DFT results

compound  symmetry  functional  remark  incompressibility [GPa]  lab value
ordered HgTe₀.₅Se₀.₅  P4̄m2, tetragonal  DFT (PBEsol)  -  46  -
NiCuAl  Imm2  DFT (PBE)  -  147  -
ordered Mg₀.₅Cd₀.₅O  P4/mmm, tetragonal  revPBE+D3(BJ)  -  140  -
W₃Hf₃C₅  Cm, monoclinic  PET-OMat-S (machine-learned potential)  -  230  -
Mo₃TaS₈  P6̄m2, hexagonal  GFN1-xTB (tight binding)  doubtful: it relaxed to a cell whose proportions differ from the given one's by over 8%  56  -
HfSiC₂  P3m1, trigonal  PET-OMat-S (machine-learned potential)  doubtful: the cell is unstable against strain in DFT  162  -
Hg₃Cu₇HfCa  Pm, monoclinic  PET-OMat-S (machine-learned potential)  -  85  -
AuPt  P4/mmm, tetragonal  DFT (PBE)  -  189  -
V₂Nb₂Ta₂C₅N  Pm, monoclinic  PET-OMat-S (machine-learned potential)  -  250  -
MgSiO3  C2/m  DFT (PBEsol)  -  137  MgSiO3 (Ca-poor pyroxene): bulk modulus 108 GPa (adiabatic)
InAgI₄  P2/m, monoclinic  PET-OMAD-S+D3(BJ) (machine-learned potential)  -  25  -
ordered Ga₀.₄Al₀.₆As₀.₈Sb₀.₂  R3m, rhombohedral  PET-MAD-S 1.6 (machine-learned potential)  -  64  -